Computed values

Q: What does SevenNet-0 (machine-learned potential) give for a free-standing 2D crystal of ordered PtSe$_{0.25}$S$_{0.75}$Te (remark: doubtful: the cell and its end members may not have kept one structure)?
A: The ΔE$_{mix}$ vs. isostructural 2D PtSeTe and 2D PtSTe is 3.179 meV atom⁻¹.